Crystal	Case	Theory	Remark	Result
decomposition of surface-bound CH<sub>3</sub>CH<sub>2</sub>CH<sub>2</sub>C to surface-bound CH<sub>2</sub>CH<sub>2</sub>CH<sub>2</sub>C and hydrogen adatom on Ru(0001)	-	harmonic transition-state theory on optB88-vdW//rev-vdW-DF2	the same calculation in rev-vdW-DF2 missed its lab check on barriers	log₁₀ of the forward rate constant k<sub>f</sub> (s⁻¹) at 200 °C 5.0; log₁₀ of the forward rate constant k<sub>f</sub> (s⁻¹) at 300 °C 6.2; log₁₀ of the forward rate constant k<sub>f</sub> (s⁻¹) at 400 °C 7.0; base-10 logarithm of the per-site reverse rate constant in s⁻¹ at 300 °C and unit coverages 5.1
tetragonal germanium dioxide	V<sub>Ge</sub>, charge -2, spin 1, about Ci symmetry, nucleus: Ge with 6 O at 1.77 to 1.95 Å, 3.5 Å from the atom with the most spin, mean of 2 alike	DD-PBE0 on HSE06 geometries	the isotropic part lacks core polarization	isotropic hyperfine coupling A<sub>iso</sub> of the ⁷³Ge nucleus 0.62 MHz; b(⁷³Ge) (hyperfine tensor with A∥ = a + 2b) -0.03 MHz
amorphous Ga2O3	Ga atom (bonded to 5 O; 2.99 Å from the defect) at interstitial H (charge +1; as a hydroxyl; nearest metals Ga at 2.4 Å, Ga at 2.5 Å, Ga at 3.0 Å, Ga at 3.3 Å and Ga at 3.4 Å)	r2SCAN	such values missed their lab check; a learned potential made the glass	⁷¹Ga quadrupole coupling constant (C_Q) 12.6 MHz; quadrupolar asymmetry 0.52
bare Mo(110)	reaction Mo(NtBu)2(NMe2)2 → Mo(NtBu)2(NMe2)* + NMe2* (Mo(NtBu)2(NMe2)2 = bis(tert-butylimido)bis(dimethylamido)molybdenum), 1.54 nm² cell, gas at 10 Pa	transition-state theory on r2SCAN+rVV10	this method missed its lab check on sticking probabilities; with estimated vibrations	lg(r<sub>net</sub> / s⁻¹) per site, competing pathways excluded, T = 150 °C 4.1; lg(r<sub>net</sub> / s⁻¹) per site, competing pathways excluded, T = 250 °C 4.1; lg(r<sub>net</sub> / s⁻¹) per site, competing pathways excluded, T = 350 °C 3.9; lg(r<sub>net</sub> / s⁻¹) per site, competing pathways excluded, T = 450 °C 3.6